First-principles data

Within r2SCAN+rVV10, CuAlSe$_2$(101) covered by AcH$_2$(110) (remark: this method failed a lab check: work of separation) is found to have a work per unit area to separate the interface into two free surfaces of 1.51 J m-2.

Sn$_3$Nb$_4$ (I$\bar{4}$3d, No. 220) was studied in DFT (r2SCAN), where its mean atomic volume equals 20.3 Å³ per atom.